DFT (r2SCAN) gives K2Tl3PuO6 [C2/m] a VB1–VB2 splitting in the spin channel of the VBM of 0.23 eV.

DFT (r2SCAN) predicts that the Ni-Cu-In compound Ni<sub>6</sub>Cu<sub>5</sub>In [#10] has a ΔE<sub>f</sub> of 0.1 eV/atom.

DFT (r2SCAN) gives the thallium copper titanium selenide TlCuTiSe<sub>3</sub> [#11] a m*<sub>DOS</sub> (electrons) of 2.7 m₀, a conduction band effective density of states N<sub>c</sub> at 300 K of 1.1e+20 cm^-3, an energy separation to the next conduction band of 0.01 eV, a hole effective mass m<sub>h</sub>* of 0.95 m₀, an effective hole mass for density of states calculations of 2.3 m₀ and an effective density of states at the valence band edge at 300 K of 8.6e+19 cm^-3.

r²SCAN+rVV10 gives BaLaAuTe<sub>2</sub>S [#63] an energy spacing of the two uppermost valence bands of 0.06 eV.